DFT results

Rb2LaNpS4 in P2/m / HSE06 hybrid DFT / calculated band gap 1.71 eV
Nb2Mn4Al3C3 in C2/c / r2SCAN meta-GGA / mean Bader basin volume (Nb) 14.2 Å³ / mean Bader basin volume (Mn) 12.1 Å³ / mean Bader basin volume (Al) 12.5 Å³ / mean Bader basin volume (C) 9.9 Å³
Zr2TiAg2 in Cmmm / r2SCAN meta-GGA / interband ε2 (0.5 eV) 58 / interband ε2 (0.75 eV) 38 / interband ε2 (1 eV) 37 / interband ε2 (1.25 eV) 41 / interband ε2 (1.5 eV) 39 / interband ε2 (2 eV) 32
Ni6Sb2P in P-62m / r2SCAN meta-GGA / volume 13.4 Å³ per atom
ScPtZn in Cmcm / r2SCAN meta-GGA / field gradient Vzz (Sc) 1.96 ×10²¹ V/m² / field gradient's asymmetry (Sc) 0.22 / quadrupole coupling size (Sc) 10.4 MHz / highest NQR line (Sc) 2.22 MHz / field gradient Vzz (Zn) 8.48 ×10²¹ V/m² / field gradient's asymmetry (Zn) 0.35
ScCoRu in Imma / r2SCAN meta-GGA / resistivity times mean free path along worst axis 24.3 ×10⁻¹⁶ Ω m²
Rb2SnTe2S in P-1 / r2SCAN+rVV10 / energy above hull 17 meV/atom / cohesive energy 3.12 eV/atom / density 4.01 g/cm³ / formation energy with spin-orbit coupling -0.918 eV/atom
ZrRu3B2 in P6/mmm / r2SCAN meta-GGA / reflectance (450 nm) 50 % / reflectance (550 nm) 53 % / reflectance (633 nm) 45 % / reflectance (650 nm) 44 %
Zr2TaAg in Pmmm / r2SCAN meta-GGA / unscreened plasma energy of free electrons 4.42 eV / least unscreened plasma energy over polarisations 3.71 eV / lowest plasmon 13.68 eV / plasmonic quality −ε1/ε2 at 633 nm 0.15 / sunlight absorbed by an opaque piece 38 % / daylight through a 10 nm film 20 %
La2MgNiBi in P4/mmm / r2SCAN+rVV10 / field gradient Vzz (Bi) -3.24 ×10²¹ V/m² / field gradient's asymmetry (Bi) 0.00 / quadrupole coupling size (Bi) 33.1 MHz / highest NQR line (Bi) 5.51 MHz
NiAs-type MgTe in P6_3/mmc / r2SCAN+rVV10 / field gradient Vzz (Mg) -0.134 ×10²¹ V/m² / field gradient's asymmetry (Mg) 0.00 / quadrupole coupling size (Mg) 0.647 MHz / highest NQR line (Mg) 0.194 MHz / field gradient Vzz (Te) -0.75 ×10²¹ V/m² / field gradient's asymmetry (Te) 0.00
Ca2EuIrO6 in R-3 / r2SCAN meta-GGA / nearest neighbours (Ir–O) 1.96 Å / nearest neighbours (Eu–O) 2.30 Å / nearest neighbours (Ca–O) 2.33 Å
LaAuGe3 in I4mm / r2SCAN meta-GGA / resistivity times mean free path along worst axis 37.5 ×10⁻¹⁶ Ω m²
CsTlGa2Br8 in R-3 / r2SCAN+rVV10 / electron mass (in the ab plane) 0.48 m_e / electron mass (along c) 0.80 m_e
NaNdTe2 in R-3m / r2SCAN+rVV10 / volume 32.9 Å³ per atom
ScZr2Ir4Zn in R-3m / r2SCAN meta-GGA / states at the Fermi level 0.44 per eV per atom
KDyP4O12 in C2/c / r2SCAN meta-GGA / formation energy -2.67 eV per atom
BaSc2Bi2S in P4/mmm / r2SCAN+rVV10 (remark: metallic, and in good metals electrons carry most of the heat) / bulk over shear modulus 1.80 / longitudinal sound speed 3.67 km/s / transverse sound speed 2.07 km/s / mean sound speed 2.31 km/s / Debye temperature 224 K / minimum lattice thermal conductivity 0.46 W/(m K)
InNbF6 in R-3m / r2SCAN meta-GGA / bulk over shear modulus 3.16 / longitudinal sound speed 2.65 km/s / transverse sound speed 1.25 km/s / mean sound speed 1.41 km/s / Debye temperature 163 K / minimum lattice thermal conductivity 0.44 W/(m K)
ScZrSe3 in P-6c2 / r2SCAN meta-GGA / elastic constant (C11) 78.2 GPa / elastic constant (C12) 24.9 GPa / elastic constant (C13) 20.8 GPa / elastic constant (C33) 138 GPa / elastic constant (C44) 41.9 GPa
Ca2IrO4 in P-62m / r2SCAN meta-GGA / magnetisation 0.046 T / spin polarisation at Fermi level -41 %
V3Mo2Fe in P4/mmm / r2SCAN meta-GGA / absorption of a small sphere in water (400 to 700 nm) 10 μm²/μm³ / absorption of a small sphere in water (700 to 1350 nm) 3.4 μm²/μm³
HfNiPd in Amm2 / r2SCAN meta-GGA / absorption of a small sphere in water (400 to 700 nm) 13 μm²/μm³ / absorption of a small sphere in water (700 to 1350 nm) 5.0 μm²/μm³
Ag2CoPdF6 in P-1 / r2SCAN+U / elastic constant (C44) 17.8 GPa / elastic constant (C55) 28.7 GPa / elastic constant (C66) 21.0 GPa / elastic constant (C14) -9.8 GPa / elastic constant (C15) -24.2 GPa / elastic constant (C16) 10.3 GPa